1. Ir3Rh2 (I4/mmm), Co substituting for Rh, 1 in 10: DFT (PBEsol) (remark: doubtful) net spin magnetisation per cell 1.74 Bohr magnetons
2. akimotoite (MgSiO3) (R-3), W substituting for Mg, 1 in 14: TASK net spin magnetisation per cell 1.994 Bohr magnetons, maximum site-projected spin moment 1.556 Bohr magnetons
3. Al3P2As (P-4m2, No. 115), neutral V_Al center (site 1 of 4), 48-atom host supercell: hybrid DFT (HSE06) (remark: doubtful) net spin magnetisation per cell 0.500 Bohr magnetons, maximum site-projected spin moment 0.053 Bohr magnetons
4. MnBi2S4 (I41/amd), Ag substituting for Mn, 1 in 4: DFT (PBEsol) net spin magnetisation per cell 4 Bohr magnetons, maximum site-projected spin moment 3.984 Bohr magnetons
5. delafossite CuGaO2, Na_Ga center, Na doping level: 7.69%: SOGGA net spin magnetisation per cell 1.999 Bohr magnetons, maximum site-projected spin moment 0.151 Bohr magnetons
6. Y5Ge3 (P6_3/mcm, No. 193), Cr_Ge center, 1/12 substitution: r2SCAN+rVV10 (remark: doubtful) net spin magnetisation per cell 3.715 Bohr magnetons
7. rock-salt UAs, Zn_As center, 1/16 substitution: DFT (r2SCAN) (remark: doubtful) net spin magnetisation per cell 40 Bohr magnetons
8. delafossite CuInO2 (R-3m, No. 166), Gd_In center, 1/7 substitution: DFT (r2SCAN) net spin magnetisation per cell 7 Bohr magnetons, maximum site-projected spin moment 6.740 Bohr magnetons